## SrCuCl$_4$ (space group No. 140)
SevenNet-l3i5 (machine-learned potential) results
remark: not the ground state
lowest optical phonon at the zone centre (negative if imaginary): 55.10 cm⁻¹

## Ga$_5$In$_3$P$_8$ (space group No. 156)
r2SCANh results
calculated band gap: 1.6 eV

## ZnInGaS$_4$ (space group No. 82)
DFT-HSE06 results
volume: 23 Å³/atom

## Al$_3$PSb$_2$ (space group No. 119), under biaxial strain of +1% in the (110) plane
DFT-PBEsol results
volume: 26 Å³/atom